Within r²SCAN with HSE06 band edges, crystalline Ti3Mg on amorphous Al2O3 (remark: a learned potential made the glass; doubtful) is found to have a hole barrier of 4.867 eV. PdGa on Ge(110) was studied in r²SCAN with HSE06 band edges (remark: this method failed its lab check), where its electron barrier equals 0.56 eV and its hole barrier equals 0.09 eV. the c-BN(001)/CaAu5 interface was studied in r²SCAN with HSE06 band edges (remark: this method failed its lab check), where its electron barrier equals 3.81 eV and its hole barrier equals 1.97 eV. the largely disordered AgAl–Al2O3 interface, interfacial oxygen 7 nm⁻² was studied in DFT (r2SCAN) (remark: a learned potential made the glass; this method failed its lab check), where its effective work function equals 4.147 eV. CuGaSe2(103) [I-42d] on CuInSe2(103) [I-42d], coincidence cell 2 was studied in r²SCAN+rVV10 with HSE06 band edges (remark: not checked against measurements), where its valence offset (film less substrate) equals 0.01 eV and its conduction offset (film less substrate) equals 0.63 eV. Within DFT (r2SCAN), the CdSe(0001)/W interface is found to have an interface energy of 1.81 J/m². SnSb2Te4(0001) [R-3m] on GeSb2Te4(0001) [R-3m] was studied in r²SCAN+rVV10, where its work of separation equals 0.34 J/m², its shortest distance across equals 3.89 Å and its interface dipole equals -0.01 eV. ZnS(110) [F-43m] on BaS(100) [Fm-3m] was studied in r²SCAN+rVV10, where its work of separation equals 0.40 J/m², its shortest distance across equals 2.36 Å and its interface dipole equals 1.59 eV. Within r²SCAN+rVV10 with HSE06 band edges, Aem2 Ta3S2(010) on R-3m Sr3V2O8(01-12) (remark: this method failed a lab check: a barrier's change between two metals on one substrate) is found to have an electron barrier of 1.68 eV and a hole barrier of 3.56 eV. the AlN(000-1)/VZn3 interface was studied in r²SCAN with HSE06 band edges (remark: this method failed its lab check), where its electron barrier equals 3.27 eV and its hole barrier equals 2.34 eV. Within r²SCAN with HSE06 band edges, the crystalline Tc–HfO2 interface (remark: a learned potential made the glass; doubtful) is found to have a hole barrier of 3.618 eV. Within r²SCAN+rVV10, ScAl3N4(010) [Cm] on MoO2(101) [P42/mnm] (remark: this method missed its lab check) is found to have a static permittivity of the film's bulk crystal along the normal of 9.08 and an electronic permittivity of the film's bulk crystal along the normal of 4.82. a Sb(0001)/baddeleyite-structured HfO2(001) stack was studied in r²SCAN+rVV10 (remark: this method failed a lab check: a work of adhesion's change between two substrates), where its work of separation equals 0.47 J/m² and its work of adhesion (at most twice the metal's surface energy) equals 0.47 J/m². Within r²SCAN+rVV10 with HSE06 band edges, F-43m GaAs(110) on F-43m InP(110) is found to have a valence offset (film less substrate) of 0.41 eV. Within DFT (r2SCAN), crystalline Mo3VN4 on amorphous ZrO2 with 4.5 O/nm² between them (remark: a learned potential made the glass) is found to have a work function of the parted electrode of 5.849 eV. NaHF2(11-20) [R-3m] on BaO(100) [Fm-3m] was studied in r²SCAN+rVV10, where its work of separation equals 0.40 J/m², its shortest distance across equals 2.33 Å and its interface dipole equals 0.05 eV. the Si(110)/CoSi2 interface, with Mo segregated at the interface was studied in r²SCAN with HSE06 band edges (remark: this method failed its lab check), where its electron barrier equals 0.51 eV and its hole barrier equals 0.61 eV. Within r²SCAN+rVV10 with HSE06 band edges, Ti2AlC(0001) [P63/mmc] on top of MgSiAs2(110) [I-42d] (remark: this method failed a lab check: a barrier's change between two metals on one substrate) is found to have an electron barrier of 0.45 eV and a hole barrier of 1.30 eV. the MoTi–SiO2 interface was studied in DFT (r2SCAN) (remark: a learned potential made the glass), where its effective work function equals 3.861 eV, its work function of the parted electrode equals 3.611 eV and its unrelaxed work of separation equals 2.848 J/m². Within r²SCAN+rVV10 with HSE06 band edges, Rh2S3(001) [Pbcn] on Ag2SeO4(011) [Fddd] is found to have a valence offset (film less substrate) of 0.74 eV and a conduction offset (film less substrate) of -0.15 eV. Within r²SCAN with HSE06 band edges, the 6H-SiC(000-1)/ReB2 interface (remark: this method failed its lab check) is found to have an electron barrier of 0.71 eV and a hole barrier of 2.20 eV. Within DFT (r2SCAN), the Si(111)/PdPb2 interface is found to have an interface energy of 0.47 J/m². Cu2HgSiSe4(010) [Pmn21] on Mg2Ge(111) [Fm-3m] was studied in r²SCAN+rVV10, where its work of separation equals 0.62 J/m², its shortest distance across equals 2.25 Å and its interface dipole equals 1.03 eV. P63/mmc Ti(10-10) on R-3m PtCoO2(01-12) was studied in r²SCAN+rVV10, where its work of separation equals 4.76 J/m², its shortest distance across equals 1.97 Å and its contact potential equals -1.07 eV.